Simulation summary

Within DFT-r2SCAN, tetragonal La2Ni3AgAs4 (P-4m2, No. 115) is found to have a states at the Fermi level of 0.38 per eV per atom. orthorhombic ZrCo5B2 (Immm, No. 71) was studied in DFT-r2SCAN, where its permittivity at 633 nm (ε1) equals -0.05 and its permittivity at 633 nm (ε2) equals 25. Within DFT-HSE06, CuMg5Cl12 (C2/m) is found to have a calculated band gap of 2.75 eV. Within DFT-r2SCAN, Ca5Pd4 (C2/m) is found to have an interband ε2 (3 eV) of 7.4 and an interband ε2 (5 eV) of 3.9. Within DFT-r2SCAN, orthorhombic SrCaPtAg (Amm2, No. 38) is found to have a resistivity times mean free path along worst axis of 32.4 ×10⁻¹⁶ Ω m². Within DFT-r2SCAN, triclinic RaPuO4(OH)·H2O (P-1, No. 2) is found to have a distance to the next valence band of its spin of 0.00 eV and a distance to the valence top of the other spin of 0.01 eV. monoclinic La6GeP2Te3 (C2/m, No. 12) was studied in r²SCAN+rVV10, where its bulk modulus equals 66 GPa. monoclinic C2H8AuClN4S2 (C2/c, No. 15) was studied in DFT-HSE06, where its calculated least direct gap equals 3.95 eV, its calculated band gap with spin-orbit coupling equals 3.73 eV and its calculated least direct gap with spin-orbit coupling equals 3.73 eV. Within DFT-r2SCAN, cubic YScZn2 (Fm-3m, No. 225) is found to have a volume of 20.6 Å³/atom. triclinic K2Mg[B6O7(OH)6]2·4H2O (P-1, No. 2) was studied in DFT-r2SCAN, where its nearest neighbours (H–O) equals 0.97 Å, its nearest neighbours (B–O) equals 1.35 Å, its nearest neighbours (Mg–O) equals 2.05 Å and its nearest neighbours (K–O) equals 2.72 Å. monoclinic CuCo11O16 (P2/m, No. 10) was studied in r²SCAN+U shifted to the HSE06 gap, where its refractive index at long wavelengths equals 2.48, its electronic permittivity equals 6.17, its refractive index at 589 nm equals 2.83, its birefringence at long wavelengths equals 0.025, its birefringence at 589 nm equals 0.167 and its onset of direct absorption at 1 per μm equals 2.24 eV. Within DFT-r2SCAN, tetragonal Al2CS (P-4m2, No. 115) is found to have a field gradient Vzz (S) of 4.33 ×10²¹ V/m², a field gradient's asymmetry (S) of 0.00, a quadrupole coupling size (S) of 7.27 MHz and a highest NQR line (S) of 3.63 MHz. Within DFT-r2SCAN, cubic HfNiRhSn (F-43m, No. 216) is found to have a mean Bader charge (Hf) of 1.65 e, a mean Bader charge (Ni) of -0.52 e, a mean Bader charge (Rh) of -1.25 e and a mean Bader charge (Sn) of 0.13 e. monoclinic Na2CuPdBr6 (P21/c, No. 14) was studied in r²SCAN+U+rVV10, where its mean Bader charge (Na) equals 0.88 e, its mean Bader charge (Cu) equals 0.65 e, its mean Bader charge (Pd) equals 0.63 e and its mean Bader charge (Br) equals -0.51 e. monoclinic NaSrCuS2 (P2/c, No. 13) was studied in DFT-HSE06, where its calculated least direct gap equals 3.91 eV and its calculated band gap with spin-orbit coupling equals 3.38 eV. orthorhombic CsHgAuSe2 (Cmme, No. 67) was studied in r²SCAN+rVV10 shifted to the HSE06 gap, where its calculated onset above band gap equals 0.31 eV, its onset of direct absorption at 10 per μm equals 2.83 eV, its direct absorption at 589 nm equals 0.00 per μm and its efficiency of an ideal solar cell 0.5 μm thick by direct absorption equals 12.8 %.